DFT results

Q: What does PBEsol give for AlYB [Cmcm, no. 63]?
A: The formation energy is -0.26 eV/atom.

Q: What does r2SCAN give for RbCsAsBr₅ [Imm2, no. 44]?
A: The hole mass (harmonic mean over directions) is 1.997 m_e, the highest zone-centre vibration of the computed cell is 274.2 cm⁻¹ and the energy of mixing from Cs2AsBr5 and Rb2AsBr5 in the I4mm structure is 2.600 meV/atom.

Q: What does optB86b-vdW give for Cu₂Co₃Fe [P2/m, no. 10]?
A: The calculated band gap is 0.00 eV.

Task: estimate the r2SCAN result for ordered Si₀.₅Ge₀.₁₂₅Sn₀.₃₇₅ [P2, no. 3].
Answer: volume 25.5 Å³/atom

Q: What does MACE-MPA-0 (machine-learned potential) give for Ag₂Y₃Sc [P4/mmm, no. 123]?
A: The lowest optical phonon at the zone centre (negative if imaginary) is 59.44 cm⁻¹.

Task: estimate the MACE-MPA-0 (machine-learned potential) result for Pd₃W [P6₃/mmc, no. 194] (remark: without LO-TO splitting).
Answer: highest zone-center phonon 230 cm-1

Q: What does r²SCAN0 give for ordered Ca₃Si₀.₅Ge₀.₅O [Imm2, no. 44]?
A: The volume is 20.7 Å³/atom.

Q: What does r2SCAN give for ordered GaP₀.₂As₀.₈ [I4̄m2, no. 119]?
A: The volume is 22.2 Å³/atom.

Q: What does rev-vdW-DF2 give for Al₂Te₃ [P3m1, no. 156]?
A: The volume is 29.9 Å³/atom.

Task: estimate the LDA result for Pt₂TiSe₅Te [Cm, no. 8] (at 1.5 GPa).
Answer: density of states within about 0.2 eV of the Fermi level 0.202 states/eV per atom

Q: What does GW (G0W0 from HSE06) give for CdHg2ZnTe4 [P-4m2] (+2% biaxial strain in the (110) plane, other dimensions held)?
A: The calculated band gap is 0.70 eV.

Task: estimate the RS-DDH+SOC result for In₂Sc₃Y₂N₇ [R3m, no. 160].
Answer: calculated smallest direct gap 2.141 eV

Task: estimate the r²SCAN+D3(BJ) result for ordered Ga₀.₅Al₀.₅S [P6̄m2, no. 187].
Answer: electron effective mass 0.69 m_e

Q: What does PET-OMAD-S (machine-learned potential) give for CdCaC₄N₄S₄ [C2, no. 5]?
A: The bulk modulus is 11 GPa.

Q: What does BEEF-vdW give for CS₁₄ [R3̄m, no. 166] (at 6 GPa)?
A: The calculated smallest direct gap is 2.317 eV.

Task: estimate the PBEsol result for A15 Nb3Sn [Pm-3n] (-2% uniaxial strain along [111]) (remark: doubtful).
Answer: energy relative to the unstrained cell 1.256 meV/atom

Task: estimate the LDA result for SnCaBeSiP₄ [I4̄, no. 82].
Answer: electron effective mass 0.31 m_e

Q: What does r2SCAN give for ScVB4 [P6/mmm]?
A: The density of states within about 0.2 eV of the Fermi level is 0.196 states/eV per atom, the Drude plasma energy (mean over directions) is 3.883 eV, the Drude plasma energy (in the basal plane) is 4.304 eV, the Drude plasma energy (along c) is 2.858 eV, the resistivity times mean free path, ρλ (mean over directions) is 17.09 10⁻¹⁶ Ω m² and the resistivity times mean free path, ρλ (in the basal plane) is 13.78 10⁻¹⁶ Ω m².

Task: estimate the MGGAC result for ordered Ga₀.₄Al₀.₆P₀.₆As₀.₄ [Imm2, no. 44] (at 3 GPa).
Answer: calculated smallest direct gap 2.266 eV

Q: What does MACE-MPA-0 (machine-learned potential) give for Hg₃Mg₃S₄Te₂ [P3m1, no. 156]?
A: The bulk modulus is 40 GPa.

Task: estimate the PBEsol+SOC result for Mo8CrW [P-1].
Answer: density of states within about 0.2 eV of the Fermi level 0.662 states/eV per atom

Q: What does BLYP give for LiRuF6 [P312]?
A: The largest spin moment on one atom is 1.527 μB.

Task: estimate the PBEsol result for Ga3AlSb2As2 [Pm].
Answer: longitudinal speed of sound in a polycrystal 4.542 km/s, transverse speed of sound in a polycrystal 2.591 km/s and elastic Debye temperature 291.1 K

Task: estimate the PBEsol result for AlGa₂ScO₆ [R3̄, no. 148].
Answer: volume 10.2 Å³/atom

Task: estimate the r²SCAN+SOC result for ZnPt₂Y [I4/mmm, no. 139].
Answer: formation energy -0.88 eV/atom

Q: What does r2SCAN give for Zn₂CdRbCsO₄ [Cm, no. 8]?
A: The volume is 16.8 Å³/atom.

Q: What does PBEsol give for V₂CuAgO₄ [P6̄m2, no. 187]?
A: The elastic constant C13 is 19.78 GPa, the elastic constant C33 is 112.7 GPa, the elastic constant C44 is 20.94 GPa, the largest spin moment on one atom is 0.330 μB, the Poisson's ratio (Hill average) is 0.264 and the longitudinal speed of sound in a polycrystal is 4.659 km/s.

Task: estimate the r2SCAN result for CuNaF₆ [R3̄m, no. 166] (at 1.5 GPa).
Answer: volume 11.4 Å³/atom

Task: estimate the PBEsol result for InLa₂Si₂ [Immm, no. 71].
Answer: bulk modulus 72 GPa

Q: What does PBEsol give for Al₃Ru₄Zr [P4/mmm, no. 123]?
A: The elastic constant C33 is 340.8 GPa, the elastic constant C44 is 103.1 GPa, the Poisson's ratio (Hill average) is 0.296, the longitudinal speed of sound in a polycrystal is 6.381 km/s, the transverse speed of sound in a polycrystal is 3.433 km/s and the elastic Debye temperature is 471.9 K.

Q: What does LDA give for PdTi₂Te₃Se₃ [R3, no. 146] (remark: doubtful: it includes the strain energy of another functional's geometry)?
A: The formation energy is -0.68 eV/atom.

Task: estimate the HSE06 result for Al₂RhNi [P3m1, no. 156].
Answer: volume 13.6 Å³/atom